Task: estimate the PET-OMat-S (machine-learned potential) result for SrPtZnSi2 in F222.
Answer: Γ-point frequency of the computational cell's topmost phonon branch 352.0 cm⁻¹

Q: What does HISS+SOC give for Al2Ba3Zn in P4/mmm, no. 123?
A: The electronic DOS in a window of about ±0.2 eV centered on the Fermi energy is 0.644 states/eV per atom.

Q: What does DFT-HSE06 give for CsLi2O4RbZn2 in C222, no. 21?
A: The theoretical smallest valence-to-conduction band gap at the same k-point is 4.101 eV.

Task: estimate the DFT-r2SCAN result for Cd3Se4Zn in Amm2, no. 38 (+3.6% shear deformation between [010] and [100]).
Answer: lowest optical phonon frequency at Γ (imaginary shown as negative) 33.49 cm⁻¹

Task: estimate the SevenNet-0+D3(BJ) (machine-learned potential) result for F6TiZn in Fm-3m, no. 225.
Answer: polycrystalline longitudinal sound velocity 6.305 km s⁻¹, S-wave velocity of the polycrystalline material 3.140 km s⁻¹ and θD from the mean sound velocity 425.1 K

Task: estimate the M11-L result for Al5N6Sc in P3m1, no. 156.
Answer: harmonic mean of the directional hole effective masses 1.651 m_e

Q: What does vdW-DF-cx give for MgPbSn2Te4 in P2/m, no. 10 (remark: doubtful: the gap is so narrow that the bands may be crossed or inverted)?
A: The theoretical smallest valence-to-conduction band gap at the same k-point is 0.374 eV.

Q: What does DFT-PBEsol give for Be2CdHgTe4 in I-4, no. 82?
A: The formation energy per atom is -0.29 eV/atom.

Q: What does DFT-HSE06 give for YPd2ZnGa2 in P-3m1?
A: The electronic DOS in a window of about ±0.2 eV centered on the Fermi energy is 0.361 states/eV per atom.

Q: What does PET-OMat-S (machine-learned potential) give for Na6S2Se in I4/mmm, no. 139?
A: The lowest optical phonon frequency at Γ (imaginary shown as negative) is 74.26 cm⁻¹, the direction-averaged lattice contribution to the thermal conductivity at 300 K is 2.689 W/(m K), the lattice thermal conductivity perpendicular to the c axis at 300 K is 3.039 W/(m K), the lattice thermal conductivity parallel to c (300 K) is 1.990 W/(m K) and the mean κ_lat of the monoisotopic crystal at T = 300 K is 2.701 W/(m K).

Q: What does PET-OMat-S (machine-learned potential) give for InMoO4F in C2/m (+1.5% uniaxial strain along [001])?
A: The volume per atom is 18.2 Å^3/atom.

Task: estimate the DFT-r2SCAN result for CuRh in R-3m, no. 166 (fixed PtCu cell).
Answer: theoretical VBM–CBM gap 0.00 eV

Task: estimate the DFT-r2SCAN result for B4Mo in P6_3/mmc, no. 194.
Answer: volume per atom 8.2 Å^3/atom

Task: estimate the DD-RSH-CAM+SOC result for FSeY in P-6m2, no. 187.
Answer: theoretical VBM–CBM gap 2.56 eV

Task: estimate the BEEF-vdW result for AgCdAsS4 in I-4.
Answer: theoretical VBM–CBM gap 1.30 eV

Q: What does DFT-r2SCAN give for Al2N5Sc3 in R-3m, no. 166 (remark: doubtful)?
A: The lattice thermal conductivity parallel to c (300 K) is 17.49 W/(m K).